{"compound": "Sr5MgSeS5", "space_group": "No. 8", "method": "DFT (r2SCAN)", "mean interatomic distance between sulfur and its 6 nearest neighbouring atoms [Å]": 2.973, "mean interatomic distance between selenium and its 6 nearest neighbouring atoms [Å]": 3.035}